| Compound | Case | Functional | Remark | Result |
|---|---|---|---|---|
| Ru(0001), with a quarter layer of O in hcp hollows (2×2) | N atom (in C8H20N2Si; bonded to 2 C and Si) of reacted SiH2(NEt2)2 (split into C8H20N2Si (on O and Ru) and 2 × H (on Ru)), coverage 0.57 per nm² | r2SCAN ΔSCF on r2SCAN+rVV10 geometries | its lab check passed, but had no case like this; other products may be lower | core-level N 1s binding energy (from the Fermi level, calibrated to one measured line) 397.81 eV |
| AlN | defect pair of Y incorporated on the Al sublattice and Hf incorporated on the Al sublattice, most stable configuration of each charge state | r2SCAN meta-GGA | its two charges lie on unlike sites or axes; not checked against measurements | transition level above valence band (+1/0) 3.94 eV; pressure coefficient of the transition level's height above the valence band (+1/0) 12 meV/GPa; pressure coefficient of the transition level's depth below the conduction band (+1/0) 30 meV/GPa |